rVV10 run on Ta4MoSSe9 [R3m, rhombohedral], (0001)-plane biaxial strain: +2.4% finished: volume = 23.0 Å³/atom
DD-RSH-CAM run on phosphonium bromide [P4/nmm, tetragonal] finished: theoretical band gap = 6.37 eV